Simulation summary

| Formula | Symmetry | System | Functional | Remark | Result |
|---|---|---|---|---|---|
| an extra La atom in organosilicate glass (SiCOH) with two methyl groups to three Si | - | charge +1, mean over cells | DD-PBE0 on r²SCAN geometries | not checked against measurements; the glass is a bond-switching model; charge or spin leaves the guest in some cells; a saddle is unconfirmed; a lower path may be missing | E$_m$ (10 Å, from lowest-energy site) 3.84 eV |
| InGaZnO4 | P2/m | Mn on Ga's site, with its cations ordered, in its lowest form at each charge | r²SCAN | not checked against measurements | (1+/0) thermodynamic transition level above the valence band edge 0.71 eV; pressure dependence of the (+1/0) level above E$_V$, d(E$_T$ − E$_V$)/dP -2 meV/GPa; pressure coefficient of the (+1/0) transition level relative to the conduction band, as depth below the CBM 22 meV/GPa |
| α-quartz O$_2$Si | P3$_2$21 | B replacing Si neighboring Na at an interstitial site, charge +1, C1 symmetry, local vibrational mode: the 4th highest of 4, in a phonon gap | r²SCAN | its lab check passed, but had no case like this; may lie within the host's longitudinal optical band | ν$_{harm}$ 888 cm⁻¹; ω$_{harm}$ (defect B: ¹¹B → ¹⁰B) 894 cm⁻¹ |
| cubic C | Fd-3m | Sn_C at the 60° perfect dislocation, Burgers vector 1/2⟨110⟩, line along ⟨110⟩, glide plane (111), core structure: glide set, with a 5/7 ring and its core atoms paired along the line, one defect per 10.1 Å of line | r²SCAN | this method missed its lab check in Si | binding energy to the dislocation in charge state 0 (positive = attractive) 7.87 eV |
| oxygen-deficient brookite TiO$_2$ with 1 O vacancy and 2 Ti-site In per 8 f.u. | - | lowest arrangement found, stress-free, space group P-1 | HSE06 on r²SCAN+rVV10 geometries | not checked against measurements; the brookite cell's phonons weren't tested | calculated E$_{gap}$ 4.74 eV |
| wurtzite AlN | P63mc | Er on Al's site | r²SCAN with HSE06 band edges + a polaron self-interaction correction | - | zero-phonon energy for electron capture at a centre of charge +1 5.16 eV; relaxation energy E$_{rel}$ (electron capture, initial charge +1) 0.63 eV; mean energy of the phonons coupled to electron capture by a center of charge +1 72 meV; lower bound on the Huang–Rhys factor S for electron capture in charge state +1 8.7; classical electron capture barrier for charge state +1 8.20 eV; photoluminescence linewidth at room temperature for recombination of a conduction-band electron with the defect in charge state +1 0.53 eV |
| GaN | - | N-on-Ga antisite, in its lowest form at each charge | r²SCAN | not checked against measurements | lowest eigenvalue of the elastic dipole tensor in charge state +2, with the Fermi level at the VBM (positive for lattice expansion) -8.9 eV; intermediate principal value of the elastic dipole tensor (positive = expansive) for charge state +2, Fermi level at the VBM -2.9 eV; largest principal elastic dipole component, q = +2, Fermi level referenced to and set at the VBM (positive sign for lattice dilation) 12.4 eV |
| Sc-substituted wurtzite AlN (8.33% cation-site substitution) | - | (0001) film at -3% biaxial strain, one quasi-random Al44Sc4N48 cell | r²SCAN+rVV10 | this method missed its lab check | ε$_{xx}$^∞ (x ⊥ c) 4.35; ε$_∞$ parallel to c 4.59 |
| a-Al$_2$O$_3$ (7.2 OH/nm²) | - | MoCl5 adsorbed on a full inhibitor layer of ethanol (bound by EtOH + OH* → C2H5O* + H2O; 5.4 per nm²), less one molecule per cell,, 1.11 nm² cell | transition-state theory on HSE06-D3(BJ)//r²SCAN+rVV10 | not checked against measurements; one patch of a glass that a learned potential made; the slab has a lower form; with estimated vibrations | k$_B$ T² d ln k$_{des}$/dT for molecular desorption at 400 °C 0.87 eV; log10[k$_{des}$,mol (s⁻¹)] at 250 °C 11.1; log10[k$_{des}$,mol (s⁻¹)] at 400 °C 12.9 |
| a-Ga$_2$O$_3$ | - | O atom (bonded to 3 Ga at 1.90 to 1.93 Å) (the higher in coupling of 2 such), defect-free, quenched sample 2 | LAK on r²SCAN geometries | such values missed their lab check; a learned potential made the glass | nuclear quadrupole coupling constant C_Q of ¹⁷O 6.17 MHz |
| bare Mo(110) | - | Si(NCO)4 adsorbed, 1.12 nm² cell, gas at 10 Pa | transition-state theory on optB88-vdW//r²SCAN+rVV10 | not checked against measurements | common logarithm of the fraction of sites occupied by the intact molecule at equilibrium at 250 °C, disregarding reactions 0.0 |
| amorphous Si$_3$N$_4$ surface with 4.3 NH$_2$ nm⁻² and 4.3 NH nm⁻² | - | full inhibitor layer of chlorotrimethylsilane (bound by SiMe3Cl + H* → SiC3H9* + HCl), 1.16 nm² cell, 2.6 molecules per nm² | r²SCAN+rVV10 | one patch of a glass that a learned potential made; the full layer is unfavourable at 200 °C and 100 Pa; the slab has a lower form; this layer may not form | mean Si-N bond length to the surface 1.74 Å; mean Bader charge summed over the atoms of a molecule's largest adsorbed fragment 0.79 e; Δμ$_z$ of the cell relative to the uninhibited surface, with z along the outward normal and positive meaning positive end outward -0.25 e Å |
| amorphous In-Ga-Zn oxide (In:Ga:Zn = 5:1:6) | - | In atom (bonded to 5 O; 3.02 Å from the defect) at interstitial H (charge -1; as a hydroxyl; nearest metals Zn at 2.4 Å, Ga at 2.5 Å, Zn at 2.6 Å, In at 2.8 Å and In at 3.0 Å) | HSE06 on r²SCAN geometries | such values missed their lab check, which had only other elements; a learned potential made the glass; it may ionize in a larger cell; metals trap two of the electrons, and in HSE06 such forms are almost never as stable as charge +1 | indium-115 quadrupolar coupling C_Q 241 MHz |
| baddeleyite-type HfO$_2$ | - | vacancy on the Hf sublattice, net spin 0 μB at charge -2 and 1 μB at charge -3, in a metastable form at charge -3 | DD-r²SCAN | one charge is never the lowest (negative U); a lower electronic state was found; the carrier changes its orbital on the way; one vibration describes it poorly; the host also self-traps holes; such barriers missed their lab check, and real ones can be far lower | classical hole-capture energy barrier from the crossing of the configuration-coordinate curves, initial charge -3 0.28 eV; nonradiative hole capture barrier in the Marcus approximation, charge state -3 before capture 0.10 eV |
| isolated Co adatom on a pseudomorphic Au monolayer on Ru(0001) | - | - | transition-state theory on RPBE with r²SCAN+rVV10's prefactor | not checked against measurements; the added element's arrangement is assumed; only a scale, as the barrier is under 3 kT | site-to-site jump frequency per path along the easiest direction at 250 °C 2e+11 s⁻¹; site-to-site jump frequency per path along the easiest direction at 400 °C 3.5e+11 s⁻¹ |
| SiHBr$_2$ on Si-terminated TiSi(210) (b < c < a setting) | - | - | r²SCAN+rVV10//rev-vdW-DF2 | the same calculation in rev-vdW-DF2 missed its lab check | formation energy referenced to gas-phase HBr, SiH$_4$ and H$_2$ -3.20 eV |
| hexagonal BN | P6$_3$mc | shear displacement of 1/3[-12-10] across the (10-10) slip plane, between atomic planes 1.47 Å apart | PBEsol on r²SCAN geometries | not checked against measurements | unstable stacking-fault energy, relaxed only along the normal 5940 mJ/m² |
| reaction C2H2* → 2 CH* on Si-terminated MnP-type RhSi(011) (axes b < a < c) | - | - | rev-vdW-DF2 | - | TS bond distance of the cleaving C–C bond 1.99 Å; absolute value of the transition-state imaginary frequency, frozen slab 388 cm⁻¹; total net Bader charge of the adsorbed species in the TS geometry -1.77 e; ΔZPE‡ (forward) -0.10 eV |
| wet-chemical oxidation of the Si-Ge bond in native-oxide-capped SiGe (Si(OSiH$_3$)$_2$(GeH$_3$)-GeH$_3$ cluster) by aqueous H$_2$O$_2$ | - | 3 further explicit waters, etchant at 1 mol/L, multistep oxidation | ωB97M-V/SMD//B3LYP-D4 | this method missed its lab check; the change with temperature is unreliable; ωB97M-V's barriers for Ge and SiGe are far above those from measured etch rates | ΔG‡(80 °C, largest rise from reactants or any earlier minimum) 115.4 kJ mol⁻¹; base-10 logarithm of the per-bond Eyring rate in s⁻¹ at 80 °C and an etchant concentration of 1 mol L⁻¹ -4.2 |
| Co(iPr-amd)2 adsorbed on Si-terminated CoSi2(111) | - | iPr-amd: N,N'-diisopropylacetamidinate | optB88-vdW//rev-vdW-DF2 | the same calculation in rev-vdW-DF2 missed its lab check | adsorption energy, with more negative values meaning stronger binding -2.85 eV; ΔE$_{form}$ (ref. Co(s), CH$_4$(g), NH$_3$(g), H$_2$(g)) 12.04 eV |
| 2H-MoS$_2$ | - | Li replacing Mo, with the pure elements as reservoirs | rev-vdW-DF2 with HSE06 band edges | not checked against measurements | defect formation energy E^f for a mid-gap Fermi level 3.97 eV; thermodynamically stable charge state at E$_F$ = E$_{VBM}$ + E$_g$/2 -1 e |
| gas-phase dissociative electron attachment e⁻ + AlEtCl2 → AlEtCl + Cl⁻ | - | - | CCSD(T)//ωB97X-D3(BJ) | not checked against measurements | thermochemical onset at 0 K 1.59 eV |
| reaction Ti(CH3CH(CH3)O)2* + H* → Ti(CH3CH(CH3)O)* + CH3CH(CH3)OH* on N/Ti-terminated TiN(100) | - | - | rev-vdW-DF2 | - | Ti-O bond length in the transition state (breaking bond) 3.52 Å; forming O-H bond distance at the TS 0.99 Å; absolute value of the transition-state imaginary frequency, frozen slab 84 cm⁻¹; total net Bader charge of the adsorbed species in the TS geometry 0.16 e; ΔZPE‡ (forward) 0.12 eV |
| HfZrO4 | Pc | Mg on Hf's site next to interstitial H, polar orthorhombic phase, Hf and Zr in alternate (001) planes, charge -1, C1 symmetry, local vibrational mode: the highest of 2, mainly a stretch of O-H | PBEsol at r²SCAN's lattice | - | ν$_{harm}$ 3448 cm⁻¹ |